Computed values

- NaLiAu2Pb2Te4 (P2, monoclinic): GGA-PBEsol (remark: doubtful) me* 0.26 mₑ
- CaMg2Te3 (P-3m1): PBEsol+D3 atomic volume 27.4 A^3/atom
- Hf-Cu-Al compound HfCuAl (P4/nmm, tetragonal): GGA-PBEsol E_f -0.26 eV per atom
- TiTaGaC (P-3m1): rev-vdW-DF2 D(E) averaged from about 0.2 eV below to about 0.2 eV above EF 0.299 states/eV per atom
- Nb-Ni-Co compound NbNiCo4 (F-43m, cubic): r²SCAN (remark: doubtful) lowest Γ-point phonon frequency excluding acoustic modes (imaginary reported as negative) 98.12 cm⁻¹
- MgCd2ZnTe4 (magnesium cadmium zinc telluride) (R3m, rhombohedral): GGA-PBEsol (remark: without LO-TO splitting) highest-frequency Γ mode without LO–TO splitting 267 cm⁻¹
- potassium hexafluoroarsenate (R-3, rhombohedral), +1.5% uniaxial strain along [0001]: LDA E_strained − E_unstrained 0.621 meV atom⁻¹, uniaxial stress σ (positive in tension) 1.014 GPa
- Re2N (rhenium nitride) (P6_3/mmc, hexagonal): LDA E_f -0.24 eV per atom [experiment: Re2N (phase not stated): formation enthalpy 4.1 kJ/mol, or 0.014 eV/atom (298 K)]